Calculated properties

The Ga_Ta–Ta_Ga double antisite in wolframite-type gallium tantalate (space group P2/c, No. 13) (charge: 0) was studied in DFT-r2SCAN, where its formation energy of a pair of neighbouring anti-site defects equals 1.00 eV. Within DFT-r2SCAN, the Al_Pd–Pd_Al double antisite in Hf6Pd7Al16 (space group Fm-3m, No. 225) (charge: 0) is found to have a formation energy of a pair of neighbouring anti-site defects of 1.13 eV. Ir and Si on each other's sites in Ir3Si4 (space group Pnma) (charge: 0) was studied in DFT-r2SCAN, where its formation energy of a pair of neighbouring anti-site defects equals 1.58 eV. Within DFT-r2SCAN, the Ba_Ta–Ta_Ba double antisite in barium metatantalate (space group Pbam, No. 55) (charge: 0) (remark: ends as another defect, in which an exchanged atom lies far from the site that it was given) is found to have a formation energy of a pair of neighbouring anti-site defects of 6.08 eV. Within DFT-r2SCAN, the Co_Pt–Pt_Co double antisite in Co3Pt5 (space group P4/mmm, No. 123) (charge: 0) is found to have a formation energy of a pair of neighbouring anti-site defects of 0.41 eV. The Ba_Hf–Hf_Ba double antisite in Ba4HfO6 (space group R-3c, No. 167) (charge: 0) was studied in DFT-r2SCAN, where its formation energy of a pair of neighbouring anti-site defects equals 1.47 eV. Within DFT-r2SCAN, Cu and Sc on each other's sites in delafossite CuScO2 (space group R-3m) (charge: 0) (remark: ends as another defect, in which an exchanged atom lies far from the site that it was given) is found to have a formation energy of a pair of neighbouring anti-site defects of 4.06 eV. The B_Ni–Ni_B double antisite in m-Ni4B3 (charge: 0) was studied in DFT-r2SCAN, where its formation energy of a pair of neighbouring anti-site defects equals 2.00 eV.